CH<sub>3</sub>CNHCH<sub>2</sub> on Ru(10-15) was studied in rev-vdW-DF2, where its shortest bond from adsorbate C to surface Ru equals 2.02 Å, its shortest bond from adsorbate N to surface Ru equals 2.19 Å, its longest C-N bond length within the adsorbate equals 1.47 Å and its C-C bond length within the adsorbate equals 1.50 Å.
W(CO)<sub>6</sub> adsorbate on a clean RuAl(110) substrate (molecularly adsorbed at 1.00 per nm²) was studied in rev-vdW-DF2 (remark: at best metastable, as a reacted form is lower in r2SCAN+rVV10), where its shortest bond from adsorbate C to surface Ru equals 1.96 Å.
Within rev-vdW-DF2, CH<sub>3</sub>NC(CH<sub>3</sub>)NCH<sub>2</sub> on the Ru/Si-terminated CsCl-type RuSi(110) surface is found to have a shortest bond from adsorbate C to surface Ru of 2.21 Å, a shortest bond from adsorbate N to surface Ru of 2.09 Å, a shortest bond from adsorbate N to surface Si of 1.85 Å, a longest C-N bond length within the adsorbate of 1.46 Å and a C-C bond length within the adsorbate of 1.50 Å.
(2,4-dimethylpentadienyl)(ethylcyclopentadienyl)ruthenium adsorbed on bare RuO2(110) (molecularly adsorbed at 0.85 per nm²) was studied in r2SCAN+rVV10 (remark: the slab's magnetism is unchecked; the slab's magnetism is probably much exaggerated), where its shortest bond from adsorbate C to surface Ru equals 2.22 Å, its shortest bond from adsorbate H to surface Ru equals 2.05 Å, its largest change in Ru-C bond length on adsorption equals 0.189 Å, its largest change in C-H bond length on adsorption equals 0.045 Å and its largest change in C-C bond length on adsorption equals -0.015 Å.